DFT results

Task: estimate the PET-OMAD-S (machine-learned potential) result for the (001) facet of NiZrGe (Pnma, orthorhombic) (14.6 Å thick film).
Answer: surface energy σ 2.4 J/m^2

Task: estimate the optPBE-vdW result for the (100) facet of Ga2InAs2Sb (I-4m2, tetragonal) (4.2 Å thick film) (remark: doubtful: it includes the strain energy of another functional's geometry).
Answer: surface energy σ 0.5 J/m^2

Q: What does HISS give for the (001) facet of Ti6CO2 (Pnnm, orthorhombic) (13.3 Å thick film) (remark: doubtful: it includes the strain energy of another functional's geometry)?
A: The surface energy σ is 2.1 J/m^2.

Task: estimate the r2SCAN result for the (100) facet of Zr3Ca2O8 (C2/m, monoclinic) (10.5 Å thick film).
Answer: surface energy σ 0.8 J/m^2

Task: estimate the rVV10 result for the (101) facet of TlNi2Se2 (I4/mmm, tetragonal) (3.7 Å thick film) (remark: doubtful: it includes the strain energy of another functional's geometry).
Answer: surface energy σ 0.5 J/m^2

Task: estimate the PBEsol result for the (010) surface of GdF3 (Pnma) (3.5 Å film).
Answer: surface energy σ 0.5 J/m^2

Q: What does r2SCAN give for the (11-20) facet of ordered InP0.75As0.25 (R3m, rhombohedral) (8.4 Å thick film)?
A: The surface energy σ is 0.7 J/m^2.

Q: What does r2SCAN give for the (100) facet of cesium monouranate (I4/mmm, tetragonal) (6.6 Å thick film)?
A: The surface energy σ is 0.5 J/m^2.